Computed values

## TaPd<sub>9</sub>Ga<sub>2</sub> [P4/mmm], Pd<sub>Ta</sub><sup>0</sup> center, 48-site supercell, all Δμ = 0 relative to the elemental phases
BEEF-vdW results
remark: doubtful: it includes the strain energy of another functional's geometry
formation energy: 2.10 eV

## PdAg<sub>8</sub> [I4/mmm], V<sub>Ag</sub><sup>0</sup> center (next to 11 Ag and 1 Pd), Pd-rich case, periodic cell with 27 atoms
HSE results
remark: doubtful: it includes the strain energy of another functional's geometry
formation energy: 0.83 eV

## ZrPd<sub>12</sub>Bi<sub>3</sub> [P4/mmm], V<sub>Pd</sub><sup>0</sup> center (site 3 of 5), 32-site supercell, all Δμ = 0 relative to the elemental phases
SOGGA results
remark: doubtful: it includes the strain energy of another functional's geometry
formation energy: 1.17 eV

## ZrAu<sub>3</sub> [Pmmn], V<sub>Au</sub><sup>0</sup> center (site 1 of 2), Zr-rich case, periodic cell with 32 atoms
r²SCAN results
formation energy: 0.50 eV

## SnSi3C2Ge2 [P3m1], neutral C vacancy (next to 3 Si and 1 Sn), 32-atom cell, from the pure elements
GGA-PBEsol results
formation energy: -0.14 eV

## HfTiMoSi6 [P2], neutral Hf-on-Mo antisite, 36-atom cell, from the pure elements
HSE results
remark: doubtful: it includes the strain energy of another functional's geometry
formation energy: 0.18 eV

## In<sub>3</sub>GaAl<sub>4</sub>P<sub>8</sub> [P3m1], V<sub>P</sub><sup>0</sup> center (site 3 of 8), 48-site supercell, all Δμ = 0 relative to the elemental phases
r²SCAN results
remark: doubtful
formation energy: 2.81 eV

## Sr<sub>2</sub>MgPd<sub>4</sub>Si<sub>3</sub> [P-4m2], Mg<sub>Si</sub><sup>0</sup> center (5-fold site), 40-site supercell, all Δμ = 0 relative to the elemental phases
GGA-PBEsol results
formation energy: 0.79 eV

## LaAg<sub>5</sub> [F-43m], N<sub>i</sub><sup>0</sup> center, La-rich case, periodic cell with 24 atoms
BEEF-vdW results
remark: doubtful: it includes the strain energy of another functional's geometry
formation energy: 1.52 eV

## MgZn<sub>5</sub>O<sub>6</sub> [P-4m2], V<sub>Mg</sub><sup>0</sup> center, 48-site supercell, all Δμ = 0 relative to the elemental phases
GGA-PBEsol results
formation energy: 7.92 eV

## La<sub>2</sub>Sn<sub>5</sub> [P2/m], N<sub>i</sub><sup>0</sup> center, La-rich case, periodic cell with 28 atoms
HSE results
remark: doubtful: it includes the strain energy of another functional's geometry
formation energy: 0.30 eV

## ZrV6Sn4 [C2/m], neutral N interstitial, 33-atom cell, from the pure elements
HSE results
remark: doubtful: it includes the strain energy of another functional's geometry
formation energy: -1.92 eV

## Sc5Sb4Bi [Immm], neutral Sc interstitial, 30-atom cell, from the pure elements
HSE results
remark: doubtful: it includes the strain energy of another functional's geometry
formation energy: 2.90 eV

## Cd<sub>2</sub>SnZn<sub>2</sub>Te<sub>5</sub> [Cm], Zn<sub>Cd</sub><sup>0</sup> center, 30-site supercell, all Δμ = 0 relative to the elemental phases
HSE results
formation energy: 0.02 eV

## Ta2MoVS8 [Pmm2], neutral S vacancy (next to 1 Mo and 2 Ta), 24-atom cell, from the pure elements
PET-OMat-S (machine-learned potential) results
remark: doubtful: it includes the strain energy of another functional's geometry
formation energy: 2.74 eV

## HgC4N2H4Br2 [C2/m], neutral Br vacancy, 26-atom cell, from the pure elements
r²SCAN+D4 results
remark: doubtful: it includes the strain energy of another functional's geometry
formation energy: 2.40 eV

## LaZrGe [I4/mmm], V<sub>La</sub><sup>0</sup> center, 30-site supercell, all Δμ = 0 relative to the elemental phases
GGA-PBEsol results
formation energy: 2.92 eV

## MgRh<sub>2</sub>Al [Fm-3m], C<sub>i</sub><sup>0</sup> center, 32-site supercell, all Δμ = 0 relative to the elemental phases
LDA results
remark: doubtful: it includes the strain energy of another functional's geometry
formation energy: 2.46 eV

## Pb<sub>4</sub>CdSe<sub>2</sub>Te<sub>3</sub> [Cm], Te<sub>Pb</sub><sup>0</sup> center (site 1 of 4), 30-site supercell, all Δμ = 0 relative to the elemental phases
r²SCAN results
formation energy: 2.03 eV

## Ba<sub>2</sub>CaFeO<sub>6</sub> [Fm-3m], Ca<sub>Ba</sub><sup>0</sup> center, 30-site supercell, all Δμ = 0 relative to the elemental phases
r²SCAN results
formation energy: 0.81 eV

## La<sub>2</sub>Ni<sub>4</sub>InGa<sub>3</sub> [P-4m2], La<sub>i</sub><sup>0</sup> center, 30-site supercell, all Δμ = 0 relative to the elemental phases
r²SCAN+rVV10+SOC results
remark: doubtful: it includes the strain energy of another functional's geometry
formation energy: 2.08 eV

## WRhPtNi [I-4m2], neutral Ni-on-W antisite, 32-atom cell, from the pure elements
LDA results
remark: doubtful: it includes the strain energy of another functional's geometry
formation energy: 1.18 eV

## Y<sub>6</sub>NiSn<sub>2</sub> [P-62m], V<sub>Y</sub><sup>0</sup> center (14-fold site), 27-site supercell, all Δμ = 0 relative to the elemental phases
HSE results
remark: doubtful: it includes the strain energy of another functional's geometry
formation energy: 1.62 eV

## Si<sub>5</sub>CGe<sub>4</sub> [I-4], Si<sub>Ge</sub><sup>0</sup> center, 40-site supercell, all Δμ = 0 relative to the elemental phases
optPBE-vdW results
remark: doubtful: it includes the strain energy of another functional's geometry
formation energy: -0.12 eV